Computed values

Compound & Space group & Functional & Result \\
\hline
OTeZr & P4/nmm & r2SCAN+rVV10 & monolayer electron affinity 4.51 eV; monolayer thickness t (top to bottom atomic plane) 5.73 Å; single-layer strain on separation from the parent crystal 0.0 %; bulk interlayer spacing 8.99 Å; minimum interlayer atom–atom distance 4.16 Å \\
FeSb2Se4 & C2/m & r2SCAN+rVV10 & monolayer electron affinity 3.85 eV; monolayer thickness t (top to bottom atomic plane) 4.87 Å; bulk interlayer spacing 6.92 Å; minimum interlayer atom–atom distance 3.21 Å \\
Bi2SeTe2 & R-3m & r2SCAN+rVV10 & monolayer electron affinity 4.49 eV; monolayer thickness t (top to bottom atomic plane) 7.24 Å; single-layer strain on separation from the parent crystal -0.4 %; bulk interlayer spacing 10.31 Å; minimum interlayer atom–atom distance 3.98 Å \\
F12NiTa2 & P-1 & r2SCAN+U+rVV10 & monolayer electron affinity 4.38 eV; net moment μ_net of the free-standing layer 2 μB per formula unit; monolayer thickness t (top to bottom atomic plane) 7.42 Å; bulk interlayer spacing 8.25 Å; minimum interlayer atom–atom distance 2.79 Å \\
S3SeZr2 & C2/m & r2SCAN+rVV10 & monolayer electron affinity 5.22 eV; monolayer thickness t (top to bottom atomic plane) 3.30 Å; single-layer strain on separation from the parent crystal 0.0 %; bulk interlayer spacing 6.11 Å; minimum interlayer atom–atom distance 3.72 Å \\
Br6NpSn & C2/m & r2SCAN+rVV10 & monolayer electron affinity 5.49 eV; monolayer thickness t (top to bottom atomic plane) 3.84 Å; bulk interlayer spacing 5.78 Å; minimum interlayer atom–atom distance 3.86 Å \\
GaTe (gallium(II) telluride) & P63/mmc & r2SCAN+rVV10 & monolayer electron affinity 3.70 eV; monolayer thickness t (top to bottom atomic plane) 4.94 Å; single-layer strain on separation from the parent crystal 0.0 %; bulk interlayer spacing 8.49 Å; minimum interlayer atom–atom distance 4.26 Å \\
HgUO2(TeO3)2 & C2/m & r2SCAN+rVV10 & monolayer electron affinity 3.05 eV; monolayer thickness t (top to bottom atomic plane) 4.77 Å; bulk interlayer spacing 5.82 Å; minimum interlayer atom–atom distance 2.88 Å \\
Au2S3Si & Cmc21 & r2SCAN+rVV10 & monolayer electron affinity 3.41 eV; monolayer thickness t (top to bottom atomic plane) 3.67 Å; bulk interlayer spacing 5.82 Å; minimum interlayer atom–atom distance 3.50 Å \\
CdS2O3·2H2O & P21/c & r2SCAN+rVV10 & monolayer electron affinity 1.98 eV; monolayer thickness t (top to bottom atomic plane) 7.24 Å; bulk interlayer spacing 6.87 Å; minimum interlayer atom–atom distance 1.79 Å \\
CaBrCl (calcium bromide chloride) & P21/m & r2SCAN+rVV10 & monolayer electron affinity 2.32 eV; monolayer thickness t (top to bottom atomic plane) 3.18 Å; bulk interlayer spacing 6.03 Å; minimum interlayer atom–atom distance 3.83 Å \\
I4LiU & C2/m & r2SCAN+rVV10 & monolayer electron affinity 3.74 eV; monolayer thickness t (top to bottom atomic plane) 3.70 Å; bulk interlayer spacing 7.01 Å; minimum interlayer atom–atom distance 4.25 Å \\
Cl6IrMg & C2 & r2SCAN+rVV10 & monolayer electron affinity 6.96 eV; net moment μ_net of the free-standing layer 1 μB per formula unit; monolayer thickness t (top to bottom atomic plane) 2.75 Å; bulk interlayer spacing 5.66 Å; minimum interlayer atom–atom distance 3.49 Å \\
Na2Ge(OH)6 (sodium hexahydroxogermanate) & R-3 & r2SCAN+rVV10 & monolayer electron affinity 1.23 eV; monolayer thickness t (top to bottom atomic plane) 3.53 Å; single-layer strain on separation from the parent crystal -0.6 %; bulk interlayer spacing 4.42 Å; minimum interlayer atom–atom distance 1.97 Å \\
PdO2 (palladium dioxide) & R-3m & r2SCAN+rVV10 & monolayer electron affinity 6.15 eV; monolayer thickness t (top to bottom atomic plane) 1.96 Å; single-layer strain on separation from the parent crystal -0.4 %; bulk interlayer spacing 4.25 Å; minimum interlayer atom–atom distance 2.91 Å \\
Au2SeBr3 & P-1 & r2SCAN+rVV10 & monolayer electron affinity 5.93 eV; monolayer thickness t (top to bottom atomic plane) 4.95 Å; bulk interlayer spacing 5.49 Å; minimum interlayer atom–atom distance 3.41 Å \\